Calculated properties

Compound & Symmetry & Case & Method & Remark & Result \\
\hline
GaSb & #119 & (100) face, film thickness 21.8 Å & PBEsol & doubtful & density of states within about 0.2 eV of the Fermi level 0.383 states/eV per atom \\
Ge$_5$SiC$_2$ & #156 & (11-20) face, film thickness 5.4 Å & PBEsol & - & density of states within about 0.2 eV of the Fermi level 0.425 states/eV per atom \\
CdCoIrSi & #99 & - & LDA & - & density of states within about 0.2 eV of the Fermi level 0.540 states/eV per atom; mean Fermi velocity 3.772 10⁵ m/s; largest spin moment on one atom 0.001 μB \\
NiPdSi$_2$ & #11 & - & PBE & - & density of states within about 0.2 eV of the Fermi level 0.312 states/eV per atom \\
TaSnS2Se2 & Pm & sheet, 2 layers & r2SCAN+D3(BJ) & - & density of states within about 0.2 eV of the Fermi level 0.385 states/eV per atom \\
NbTiSi$_4$ & #38 & (010) face, film thickness 3.5 Å & PBE & - & density of states within about 0.2 eV of the Fermi level 0.946 states/eV per atom \\
VTiO$_4$ & #113 & (100) face, film thickness 4.6 Å & PBEsol & - & density of states within about 0.2 eV of the Fermi level 0.377 states/eV per atom; spin polarisation near the Fermi level 92.97 %; largest spin moment on one atom 0.636 μB \\
Ag$_3$Pd & #187 & (11-20) face, film thickness 8.5 Å & PBEsol & doubtful & density of states within about 0.2 eV of the Fermi level 0.549 states/eV per atom \\